First-principles data

Q: What does PBEsol give for a (010)-oriented orthorhombic WMo2 surface [Cmmm] (13.3 Å thin film)?
A: The surface energy per unit area is 3.34 J m⁻².

Task: estimate the SevenNet-l3i5 (machine-learned potential) result for a (100)-oriented orthorhombic BaSrCuO3 surface [Pmmn] (7.4 Å thin film).
Answer: surface energy per unit area 0.92 J m⁻²

Task: estimate the PET-MAD-S 1.6+D3(BJ) (machine-learned potential) result for a (010)-oriented orthorhombic Cd2ZnTe3 surface [Imm2] (6.7 Å thin film).
Answer: surface energy per unit area 0.44 J m⁻²

Task: estimate the CHGNet 0.3.0 (machine-learned potential) result for a (001)-oriented monoclinic TiGe2O6 surface [C2] (17.6 Å thin film).
Answer: surface energy per unit area 0.26 J m⁻²

Task: estimate the PBEsol result for the (110) surface of TiNbCN [P4/mmm] (4.3 Å film).
Answer: surface energy per unit area 1.68 J m⁻²

Task: estimate the PBE result for a (010)-oriented orthorhombic CoNi2Al3 surface [Cmmm] (6.1 Å thin film).
Answer: surface energy per unit area 1.59 J m⁻²

Q: What does MACE-MPA-0 (machine-learned potential) give for the (11-20) surface of PbSiC2 [R3m] (6.8 Å film)?
A: The surface energy per unit area is 0.07 J m⁻².

Task: estimate the LDA result for the (11-20) surface of PbSnSeTe [R3m] (6.6 Å film) (remark: doubtful: it includes the strain energy of another functional's geometry).
Answer: surface energy per unit area 0.50 J m⁻²

Task: estimate the PBE result for a (0001)-oriented eta-TiNi3 surface [P63/mmc] (14.6 Å thin film).
Answer: surface energy per unit area 2.10 J m⁻²

Q: What does WC give for a (010)-oriented orthorhombic Nb2AsP surface [Imm2] (6.8 Å thin film) (remark: doubtful: it includes the strain energy of another functional's geometry)?
A: The surface energy per unit area is 2.60 J m⁻².

Q: What does r²SCAN+D3(BJ)-ATM give for the (10-10) face of hexagonal molybdenum mononitride (MoN) [P63/mmc] (9.8 Å thin film)?
A: The surface energy per unit area is 2.43 J m⁻².

Q: What does vdW-DF give for the (100) surface of Sn2SSe [Pmn21] (8.2 Å film) (remark: doubtful: it includes the strain energy of another functional's geometry)?
A: The surface energy per unit area is 0.38 J m⁻².